Computed values

When the (100) tetragonal CGe3Si2 surface [I-4m2, #119] (slab thickness 3.7 Å, H-passivated) is calculated with HSE06 (remark: doubtful: it includes the strain energy of another functional's geometry), the surface energy relative to the bulk and H2 molecules is -0.181 J/m².
We ran PBEsol on a W dopant on a Pd site (W_Pd) (site 2 of 2) in D024 Pd3Ti (1 out of 36) (remark: doubtful: the average over energy may be far from the value at the Fermi level itself, and can even change the other way) and found that its density of states within about 0.4 eV of the Fermi level is 0.438 states/eV per atom.
We ran HSE06 on monoclinic HOSY [P2_1/m, #11] and found that its calculated smallest direct gap is 4.237 eV.
When the (001) orthorhombic CsI5Rb4 surface [Immm, #71] (13.0 Å slab) is calculated with HSE06, the surface energy is 0.16 J/m².
We ran HSE06 on neutral P on the Sb site (P_Sb) in tetragonal Ga3InP2Sb2 [P-4m2, #115] (32 atoms per supercell) and found that its calculated widest gap near the Fermi level is 0.737 eV and its calculated gap between filled and empty levels is 0.737 eV.
When a neutral Ta-site vacancy (V_Ta) (next to 1 C and 2 N) in monoclinic CNTa4 [C2/m, #12] (36 atoms per supercell) is calculated with SG4, the density of states within about 0.4 eV of the Fermi level is 0.334 states/eV per atom.
We ran r2SCAN+D3(BJ) on tetragonal Au2MgSc2 [P4/mbm, #127] and found that its volume is 20.0 Å³ per atom.
We ran PET-OMAD-S (machine-learned potential) on orthorhombic AgBiIn [Immm, #71] and found that its formation energy is 0.02 eV per atom.
We ran TASK on Na2CdSiSe3S [Cm] and found that its hole mass (harmonic mean over directions) is 0.921 m_e.
We ran PBEsol on the (010) orthorhombic CdMgTe3Zn surface [Imm2, #44] (8.9 Å slab) and found that its calculated smallest direct gap is 1.814 eV.
We ran r2SCAN+SOC on a neutral Au-site vacancy (V_Au) (8-fold site) in tetragonal Au5Ga2LaSn [P4/mmm, #123] (36 atoms per supercell) and found that its density of states within about 0.4 eV of the Fermi level is 0.387 states/eV per atom.
We ran SevenNet-0 (machine-learned potential) on monoclinic AlGaIr2MgNiZr3 [Pm, #6] and found that its formation energy is -0.70 eV per atom.
When monoclinic C3Mo2V2 [C2/m, #12] is calculated with PBEsol, the density of states within about 0.2 eV of the Fermi level is 0.503 states/eV per atom.
We ran HSE06 on a neutral Hf-site vacancy (V_Hf) (site 1 of 3) in monoclinic C7Hf5Ti2 [C2/m, #12] (42 atoms per supercell) and found that its density of states within about 0.4 eV of the Fermi level is 0.204 states/eV per atom.
We ran r²SCAN on orthorhombic AlNi3TlY [Imma, #74] and found that its mean distance from Tl to its 8 nearest neighbours is 2.672 Å.
When the (110) tetragonal Ba2Se3 surface [I4_1md, #109] (10.7 Å slab) is calculated with HISS+SOC, the electron affinity is 3.13 eV.